Computed values

gas-phase reaction SiF3CH3 → CH3F + SiF2 by PBE0-D3(BJ) (remark: not checked against measurements) => ΔH_rxn at 298 K 402.3 kJ/mol, reaction entropy ΔS at T = 298 K and p = 1 bar 165 J/(mol K)
the gas-phase reaction GaCp3 + H2O → GaCp2(OH) + CpH by ωB97M(2)//PBE0-D3(BJ) (remark: not checked against measurements) => heat of reaction at 298 K (ΔH, negative if exothermic) -10.5 kJ/mol